Calculated properties

- PbSnSSe (P2/m), -1.5% uniaxial strain along [100], other dimensions held: GAM strain-induced change in total energy 1.683 meV per atom, uniaxial stress (+ tensile, − compressive) -1.162 GPa
- PdGaSn (F-43m): PET-OMAD-S (machine-learned potential) ΔH$_f$ -0.4 eV atom⁻¹